First-principles data

Formula & Symmetry & Case & Functional & Binding energy for single-Cu insertion [eV] & Change in cell volume induced by one extra copper atom [Å^3] & Change in the cell's net magnetic moment due to a single copper interstitial [Bohr magnetons] \\
\hline
orthorhombic Zr$_{4}$CuN$_{2}$ & Cmcm & $\mathrm{Cu_{i}}$ & r²SCAN & -3.17 & 14.3 & 0.00 \\